DFT results

Cu(100), with half a layer of Cl in fourfold hollows (c(2×2)) versus amorphous SiO2 with 4.1 OH per nm², initial uptake of RuO4 with no inhibitor, precursor at 10 Pa
functional: transition-state theory on r2SCAN+rVV10 (no better than guessing on published processes)
remark: this method missed its lab check on sticking probabilities; first steps on ideal surfaces, not a film's selectivity; one patch of a glass that a learned potential made; the limits are for a further step that takes 1 s or no time; the slab has a lower form; this approach missed its lab check on selectivity; uptake on Cl-covered Cu is rough
lower limit of log10 of the uptake rate on Cl-covered Cu over that on SiO2 at 150 °C: 0.8
lower limit of log10 of the uptake rate on Cl-covered Cu over that on SiO2 at 250 °C: 0.5
lower limit of log10 of the uptake rate on Cl-covered Cu over that on SiO2 at 350 °C: -0.8
upper bound on log10[r(Cl/Cu)/r(SiO2)] at 150 °C: 18.6
upper bound on log10[r(Cl/Cu)/r(SiO2)] at 250 °C: 17.3
upper bound on log10[r(Cl/Cu)/r(SiO2)] at 350 °C: 16.4